DFT results

When monoclinic MoClF2 [Cc] is calculated with r2SCAN+U, the largest atomic moment is 1.75 μB, the magnetisation is 0.00 T and the lead of parallel spins over the best other order is -19 meV per magnetic atom.

When tetragonal CrMgRb2Cl6 [P4/mmm] is calculated with r2SCAN+U+rVV10 (remark: the magnetic order is undecided), the largest atomic moment is 3.51 μB, the magnetisation is 0.19 T, the size of the spin polarisation at Fermi level is 100 % and the lead of parallel spins over the best other order is 0.0 meV per magnetic atom.

When Ni4O5 [I4/m] (double counting: following, kelvin: 600) is calculated with PBEsol+DMFT at 600 K, paramagnetic, the paramagnet's gap by DMFT is 0.0 eV, the mass enhancement by DMFT is 5.8, the electronic heat capacity coefficient γ by DMFT, per formula unit is 87.7 mJ/(mol K²), the paramagnet's largest lasting local moment along one axis by DMFT is 1.3 μB and the largest instantaneous local moment along one axis by DMFT is 1.65 μB.

We ran HSE06 hybrid DFT on AuCl [Cmme] and found that its calculated band gap is 2.72 eV.

We ran r2SCAN meta-GGA on hexagonal BiCaBa [P63/mmc] and found that its density is 5.92 g/cm³, its energy above competing phases is 218 meV/atom, its cohesive energy is 2.96 eV/atom and its states at Fermi level is 0.69 per eV per atom.

When RhPdAs [P4/nmm] is calculated with r2SCAN meta-GGA, the volume is 15.5 Å³/atom.

When rhombohedral Hf9B2C8 [R-3m] is calculated with r2SCAN meta-GGA, the magnetic moment is 0.00 μB/atom.

When orthorhombic Co2Sr7O10 [Imm2] is calculated with r2SCAN+U, the calculated least direct gap is 1.32 eV.